First-principles data

| Crystal | Case | Functional | Remark | Hf 4f7/2 core ionization energy (relative to the vacuum level of the surface with no adsorbate, calibrated using one experimental peak) [eV] |
|---|---|---|---|---|
| clean m-HfO2(-111) | surface Hf atom (bonded to 6 O, and to As of the adsorbate; 1.1 Å below the adsorbate-free surface's top heavy atom) beside intact adsorbed AsH3, coverage 0.76 per nm² | PBEsol ΔSCF on r2SCAN+rVV10 geometries | its lab check passed, but had no case like this; its calibration, in a metal, may not carry over; less sure for a transition metal in a compound | 21.42 |